Simulation summary

r²SCAN+rVV10 predicts that the reaction Si-H* + HfCl4 → Si-HfCl3* + HCl on H-passivated Si(100)-2×1 with each dimer atom bonded to one H (surface cell area 1.18 nm²) (remark: not checked against measurements) has an E(adsorbed products) − E(separated reactants) of 1.03 eV, a ΔE, separated reactants → separated products of 1.43 eV and a by-product desorption energy of 0.40 eV.
optB88-vdW//rev-vdW-DF2 predicts that the elementary step CH3N* + * → CH2N* + H* on Ru(10-15) (remark: not checked against measurements) has a ΔE_rxn (species adsorbed separately) of -0.15 eV.
rev-vdW-DF2 gives *SiF3I → *SiF2I + *F on CoSi2(111) (Si-terminated) (remark: not checked against measurements) a ΔE_rxn (species adsorbed separately) of -0.55 eV.
RPBE//rev-vdW-DF2 gives the reaction Rh(EtCp)(chd)* → Rh(chd)* + (EtCp)* on Rh(111) (chd: 1,3-cyclohexadiene) (remark: this method puts whole depositions too far uphill) a ΔE_rxn (species adsorbed separately) of -1.63 eV.